First-principles data

With transition-state theory on rev-vdW-DF2//r2SCAN+rVV10, we obtain for the etch step (*O)2SiF2 + CF3(g) → (*O)SiF2(CF3) + *O• (CF3• breaking the Si-O back bond, from the Si side) on α-quartz SiO2(0001) carrying 9.7 F per nm² (1.44 nm² supercell) (remark: r2SCAN+rVV10 missed its lab check on barriers; semilocal DFT tends to lower or remove radicals' barriers) a log10 of the reaction rate per free site (s⁻¹) from the gas at 1 Torr and 25 °C of -40.5, a log10 of the reaction rate per free site (s⁻¹) from the gas at 1 Torr and 250 °C of -22.5, a log10 of the reaction rate per free site (s⁻¹) from the gas at 1 Torr and 600 °C of -12.7 and a base-10 logarithm of the forward rate constant in s⁻¹ at 25 °C, with the adsorbed state as the initial state of -31.6.